Formula	Symmetry	Case	Theory	Remark	Result
BaGa2Si2O8	C2/c	Mg on Ga's site, site 8f at 0.13 0.43 0.89	r2SCAN with HSE06 band edges	further charges may be stable	zero phonon line (electron capture at charge 0) 3.95 eV; relaxation energy (electron capture at charge 0) 1.51 eV; mean phonon energy (electron capture at charge 0) 70 meV; classical barrier to nonradiative capture (electron capture at charge 0) 0.99 eV; emission peak if radiative (electron capture at charge 0) 2.44 eV; emission width at 300 K (electron capture at charge 0) 0.82 eV
Ba3Lu4O9	R3	(10-11) surface, ending in 2 O over Ba	r2SCAN meta-GGA	-	mean surface energy 1.45 J/m²; filled surface states above valence top 0.22 eV; empty surface states below conduction bottom 0.53 eV; mean tensile surface stress averaged over directions 0.5 N/m